First-principles data

- Al5Pt6Mg (C2/m): r2SCAN resistivity times mean free path along worst axis 20.6 ×10⁻¹⁶ Ω m²
- In3ZnLa4 (P4/mmm): r2SCAN nearest neighbours (La–Zn) 3.24 Å, nearest neighbours (La–In) 3.42 Å
- NaErS2O8 (P21/m): HSE06 (remark: 4f levels left out) calculated least direct gap 7.93 eV
- MnMgCaF6 (P-31c): r2SCAN+U bulk over shear modulus 2.27, longitudinal sound speed 6.26 km/s, transverse sound speed 3.30 km/s, mean sound speed 3.69 km/s, Debye temperature 470 K, minimum lattice thermal conductivity 1.3 W/(m K)
- Ba4PdAu2 (C2/m): r2SCAN width of hyperbolic range 0.00 eV, mean interband ε2 from 800 to 2500 nm 21
- In2AgMg2 (Amm2): r2SCAN states at the Fermi level per eV per atom of its element (Ag 4d) 0.043, states at the Fermi level per eV per atom of its element (In 5s) 0.10, states at the Fermi level per eV per atom of its element (In 5p) 0.48
- RhMoVTi (F-43m): r2SCAN interband ε2 (0.5 eV) 53, interband ε2 (0.75 eV) 64, interband ε2 (1 eV) 59, interband ε2 (1.25 eV) 53, interband ε2 (1.5 eV) 51, interband ε2 (2 eV) 45
- Sr5In2As6 (Pbam): HSE06 calculated least direct gap 0.75 eV, calculated band gap with spin-orbit coupling 0.74 eV
- IrCo5Ti6 (Immm): r2SCAN states at the Fermi level per eV per atom of its element (Ti 3d) 0.84, states at the Fermi level per eV per atom of its element (Co 3d) 0.21, states at the Fermi level per eV per atom of its element (Ir 5d) 0.12
- VInZnCl6 (C2): HSE06 calculated least direct gap 1.73 eV
- rutile-type CaBr2 (P42/mnm): r2SCAN+rVV10 field gradient Vzz (Ca) -0.52 ×10²¹ V/m², field gradient's asymmetry (Ca) 0.50, quadrupole coupling size (Ca) 0.508 MHz, highest NQR line (Ca) 0.106 MHz, field gradient Vzz (Br) -10.7 ×10²¹ V/m², field gradient's asymmetry (Br) 0.48
- HgCuBa2TlO5 (I4mm): r2SCAN sizes of spin moments (with spin-orbit coupling, Cu) 0.59 μB
- La5Ru2Bi (I4/mcm): r2SCAN states at Fermi level with spin-orbit coupling 0.79 per eV per atom
- Rh3ZrHf2 (P4/mmm): r2SCAN mean Bader charge (Hf) 1.63 e, mean Bader charge (Zr) 1.45 e, mean Bader charge (Rh) -1.57 e
- LaYS3 (P21/m): r2SCAN+rVV10 mean Bader charge (La) 1.93 e, mean Bader charge (Y) 2.02 e, mean Bader charge (S) -1.32 e
- Sn2In2Ca (Cmcm): HSE06 calculated band gap 0.00 eV
- ordered LaSb0.8P0.2 (I4/mmm): r2SCAN+rVV10 bulk modulus 60 GPa
- GaCuMg (Pnma): r2SCAN reflectance (450 nm) 67 %, reflectance (550 nm) 65 %, reflectance (633 nm) 68 %, reflectance (650 nm) 69 %
- ScCuBaTe2S (Cmcm): r2SCAN+rVV10 volume 26.0 Å³ per atom
- ZnPt6Rh (P4/mmm): r2SCAN field gradient Vzz (Rh) 4.37 ×10²¹ V/m², field gradient's asymmetry (Rh) 0.00, field gradient Vzz (Zn) -0.51 ×10²¹ V/m², field gradient's asymmetry (Zn) 0.00, quadrupole coupling size (Zn) 1.49 MHz, highest NQR line (Zn) 0.448 MHz
- Au2CoSc8 (C2/m): r2SCAN Curie temperature 117 K, mean field temperature 161 K, Curie Weiss temperature 161 K, magnon bandwidth 140 meV
- Pt2FeZr (I4/mmm): r2SCAN unscreened plasma energy of free electrons 4.91 eV, least unscreened plasma energy over polarisations 4.54 eV, lowest plasmon 13.34 eV, sunlight absorbed by an opaque piece 45 %, daylight through a 10 nm film 18 %, width of hyperbolic range 0.00 eV
- RuV2Ti (Immm): r2SCAN absorption of a small sphere in water (400 to 700 nm) 8.4 μm²/μm³, absorption of a small sphere in water (700 to 1350 nm) 3.4 μm²/μm³
- Ag7As (Fm-3m): r2SCAN plasma frequency 6.08 eV, rms Fermi velocity 10.2 ×10⁵ m/s, resistivity times mean free path 13.8 ×10⁻¹⁶ Ω m²
- CaCsI2Cl (P4/mmm): r2SCAN+rVV10 electron density of states mass 0.72 m_e, effective density of conduction states at 300 K 1.5e+19 per cm³, distance to the next conduction band 0.36 eV, hole mass 1.2 m_e, hole density of states mass 1.9 m_e, effective density of valence states at 300 K 6.5e+19 per cm³
- C2H4Cl2 (Pnma): r2SCAN+rVV10 electron density of states mass 3.3 m_e, effective density of conduction states at 300 K 1.5e+20 per cm³, distance to the next conduction band 0.07 eV, hole mass 4.2 m_e, hole density of states mass 5.6 m_e, effective density of valence states at 300 K 3.3e+20 per cm³
- Ga3Ru4V (I4/mmm): r2SCAN calculated band gap 0.00 eV
- La4AsTe3 (R-3m): r2SCAN+rVV10 states at Fermi level with spin-orbit coupling 0.49 per eV per atom
- BiIrMg3 (Pmma): r2SCAN calculated band gap with spin-orbit coupling 0.00 eV
- C18H8Ag3N3O3 (C2/c): r2SCAN+rVV10 hole mass (at 33° from [101]) 1.6 m_e, hole mass (along b) 2.6 m_e, hole mass (at 19° from [10−1]) 5.8 m_e
- ZrRhPtIn (F-43m): r2SCAN reflectance (450 nm) 45 %, reflectance (550 nm) 40 %, reflectance (633 nm) 38 %, reflectance (650 nm) 37 %
- SrCu2Al2 (P4/nmm): r2SCAN formation energy -0.23 eV per atom